At the r2SCAN+rVV10 level, the reaction H* + H* → H2(g) (recombinative desorption) at neighbouring atoms of two dimers in one row (Ge-H and Ge-H) on otherwise clean Si(001)-2×1, with its top three layers of Ge (A = 2.36 nm² per surface cell) shows a ΔE_ZPE of activation of -0.07 eV.
At the r2SCAN+rVV10 level, the etch step (*Si)3Si• + COF2(g) → (*Si)3SiF + COF(g) (the dangling bond taking F from COF2) on Si(111), with one F on each top Si atom (1.15 nm² cell) shows a zero-point correction to the activation barrier from the adsorbed state of -0.09 eV, a ZPE correction to the transition-state energy (vs. separated reactants) of -0.07 eV, a ΔZPE_ads (before reaction) of 0.02 eV and a zero-point correction to ΔEr, non-interacting reactants to non-interacting products of -0.08 eV.
According to r2SCAN+rVV10, the etch step (*O)3Si(OCH3) + HF(g) → (*O)3SiF + CH3OH(g) (HF replacing OCH3) on (101) surface of α-cristobalite SiO2 with a single-silanol density of 4.9 nm⁻² (simulation cell of 1.63 nm²) has a ZPE correction to the activation energy from the adsorbed state of 0.01 eV, a zero-point energy correction to the TS energy with respect to the isolated reactants of 0.10 eV, a zero-point vibrational energy (ZPVE) correction to the pre-reaction adsorption energy of 0.09 eV and a ZPVE term in ΔEr (sep. reactants → sep. products) of 0.06 eV.